First-principles data

TaNb3Be4B4 (P-6m2), (30-31) surface by r²SCAN => E_surf 3.74 J m-2
TaRe4C5 (Amm2), (010) surface by r²SCAN => E_surf 3.36 J m-2
Li3La2V4O12 (Cmmm), (010) surface by r²SCAN => E_surf 0.94 J m-2
RuCuZn2 (Cmcm), (110) surface by r²SCAN => E_surf 1.63 J m-2
fluorite CaF2, (331) surface by r²SCAN => E_surf 0.65 J m-2 [expt.: CaF2 (Fm-3m): surface energy 0.45 J/m² (298 K)]
BiTiOsO6 (R3), (10-11) surface by r²SCAN (remark: perhaps lowered by a distortion) => E_surf 0.90 J m-2
NiAs-type VTe, (10-10) surface by r²SCAN+rVV10 => E_surf 1.03 J m-2
YZr2NbFe8 (P-4m2), (001) surface by r²SCAN+rVV10 => E_surf 2.27 J m-2
Cd3SeS2 (Cc), (010) surface by r²SCAN+rVV10 => E_surf 0.52 J m-2
CaY2O4 (Fd-3m), (310) surface by r²SCAN => E_surf 1.35 J m-2
TiVMnC (I4mm), (001) surface by r²SCAN => E_surf 2.13 J m-2
Ti2(CN2)3 (R-3c), (10-11) surface by r²SCAN => E_surf 0.62 J m-2
Fe4Rh3Ir9 (P-42m), (100) surface by r²SCAN => E_surf 2.67 J m-2
Nb4CrC4 (I4/m), (130) surface by r²SCAN => E_surf 2.03 J m-2
VCrMn4Co6B6 (Pm), (30-1) surface by r²SCAN => E_surf 3.15 J m-2
CoRhGe (Cmcm), (010) surface by r²SCAN => E_surf 1.65 J m-2
KBa3Ir2NbO12 (R3m), (10-17) surface by r²SCAN (remark: may be polar) => E_surf 0.93 J m-2
Rb2PbSn (C2/c), (11-1) surface by r²SCAN+rVV10 => E_surf 0.24 J m-2
Hf3IrC2 (P63/mmc), (20-21) surface by r²SCAN => E_surf 2.04 J m-2
Ti3MnFe2N (F-43m), (110) surface by r²SCAN => E_surf 2.41 J m-2
Ti2WCo9 (P-3m1), (10-10) surface by r²SCAN => E_surf 2.67 J m-2
Ca2Al2O5 (Ima2), (010) surface by r²SCAN => E_surf 1.62 J m-2
ScPdAs (F-43m), (311) surface by r²SCAN (remark: may be polar) => E_surf 1.43 J m-2
HfTaFe6 (P-6m2), (10-12) surface by r²SCAN => E_surf 2.67 J m-2
Zr4Ru (I4/m), (210) surface by r²SCAN => E_surf 1.78 J m-2
AgP2 (P21/c), (100) surface by r²SCAN => E_surf 0.38 J m-2
CsSrI3 (Pnma), (010) surface by r²SCAN => E_surf 0.16 J m-2
Mn2FeGa (Imm2), (112) surface by r²SCAN => E_surf 1.72 J m-2
B3AsP2 (Imm2), (132) surface by r²SCAN+rVV10 => E_surf 2.12 J m-2
Sc2RhIr11Sn2B2 (P4/mmm), (101) surface by r²SCAN => E_surf 2.40 J m-2
Li2LaV2O6 (P4/mmm), (201) surface by r²SCAN => E_surf 1.12 J m-2
Cs3LiSr6Si16 (I-42d), (101) surface by r²SCAN (remark: may be polar) => E_surf 0.45 J m-2